DFT results

trigonal Cu3Hg2Zn in P-3m1, no. 164 | PET-OMat-S (machine-learned potential) | single-crystal elastic constant C11 139.1 GPa | single-crystal elastic constant C12 88.50 GPa | single-crystal elastic constant C13 73.67 GPa | single-crystal elastic constant C33 149.9 GPa | single-crystal elastic constant C44 6.97 GPa
orthorhombic MoSi4Ti3 in Pmm2, no. 25 | DFT-r2SCAN | calculated electronic band gap 0.00 eV